First-principles data

Formula; Case; Theory; Remark; Result
OH/NH-terminated β-Si3N4(0001) (6.0 and 6.0 nm⁻², respectively); ordered monolayer of the silanetriol C4H12O3Si (O-H* + R-Si(OH)3 → O-Si(OH)2R* + H2O, R = butyl), surface density 2 molecules per nm², 1 in each cell; r2SCAN+rVV10 on rev-vdW-DF2 geometries; "this kind of calculation missed its lab check; such changes were mostly too negative; the silanes aren't cross-linked"; ΔWF upon coating (vacuum-level offset, band bending not included) -0.35 eV
low-density a-InGaZnO4 model with ρ = 5.53 g·cm⁻³; "In atom (neighbours O at 2.10, 2.17, 2.17, 2.23, 2.26 and 2.32 Å; nearest metal Zn at 3.03 Å; 4.86 Å from the defect) at an O vacancy (charge +1; the missing O was bonded to 2 In and 1 Zn; nearest metals In at 2.1 Å, In at 2.1 Å, Zn at 2.7 Å, Zn at 3.6 Å and Zn at 3.7 Å)"; r2SCAN; "a learned potential made the glass; it may ionize in a larger cell; this form is never the stable one in HSE06"; "site-projected s spin magnetisation (PAW sphere) 0.007 electrons; spin-up minus spin-down p occupancy of the atom's PAW sphere 0.003 electrons; local d spin magnetization in the PAW sphere 0.001 electrons"
aluminum nitride; Mg dopant on an Al site, charge 0, spin 1/2, about C3v symmetry, nucleus: Al with 4 N at 1.89 to 1.90 Å, 2.87 Å from the atom with the most spin; HSE06; -; "²⁷Al nuclear quadrupole coupling constant (NQCC) 1.21 MHz; quadrupolar asymmetry parameter ηQ 0.00; site spin magnetisation (Voronoi-cell integration) -0.004 electrons; l = 0 projected spin population in the atom's PAW sphere 0.001 electrons; site-projected net spin of p character (PAW sphere) -0.002 electrons; d-projected spin magnetization within the atom's PAW sphere -0.001 electrons"
slab model of the tetragonal HfO2 (110) surface (P42/nmc, free-standing, 6 cation layers); orientation given for a 3.6 × 3.6 × 5.2 Å bulk cell, each surface carrying 1 adsorbed HCl per 26 Å²; one-shot HSE06 on r2SCAN+rVV10 orbitals and geometries; not checked against measurements; parent bulk phase energy with the monoclinic (P21/c) bulk set to zero 155.5 meV per cation